Calculated properties

cubic ordered ZnTe0.25S0.75 in P-43m, #215 was studied in Stillinger-Weber (force field), where its V/N equals 22.1 Å^3/atom.
tetragonal chromium molybdenum germanide Cr5MoGe2 in P-4m2, #115 was studied in SevenNet-l3i5 (machine-learned potential), where its V/N equals 12.6 Å^3/atom.
monoclinic rubidium lead cadmium selenide Rb2PbCd2Se4 in C2/m, #12 was studied in r2SCAN, where its V/N equals 31.6 Å^3/atom.
Ru2CoAl3 in P4/nmm was studied in PBEsol, where its V/N equals 12.6 Å^3/atom.
Within PBEsol, cubic intermetallic MgRuNiAl in F-43m, #216 is found to have a V/N of 13.1 Å^3/atom.
tetragonal scandium gallium oxide Sc4Ga2O in I4/mmm, #139 was studied in r²SCAN+D3(BJ)-ATM, where its V/N equals 18.3 Å^3/atom.
Within r2SCAN, tetragonal intermetallic Nb5WSn2 in P-4m2, #115 is found to have a V/N of 18.2 Å^3/atom.
Within r²SCAN+D3(BJ), Sc2PTe2 in R-3m is found to have a V/N of 25.1 Å^3/atom.
Within HSE06, orthorhombic ordered Sc2In0.5Ga0.5 in Amm2, #38 is found to have a V/N of 21.9 Å^3/atom.
Li2CaI4 in C2/m was studied in r2SCAN, where its V/N equals 37.0 Å^3/atom.
Within r2SCAN, hexagonal titanium iron phosphide TiFeP in P-62m, #189 is found to have a V/N of 12.0 Å^3/atom.
tetragonal samarium scandium germanide SmScGe in I4/mmm, #139 was studied in r2SCAN, where its V/N equals 25.5 Å^3/atom.